Calculated properties

Calculations on a (010) film of TiRu3Al2 (about 13 Å thick ({110} on the underlying cubic axes), with Ag for the outermost Al) with HSE06 yield a N(E) within ~0.2 eV of EF of 0.494 states/eV per atom.

Calculations on a (110) surface slab of Cu₂RhHf₃ (about 9 Å thick ({110} on the underlying cubic axes), with Au for the outermost Cu) with r²SCAN yield a N(E) within ~0.2 eV of EF of 0.814 states/eV per atom.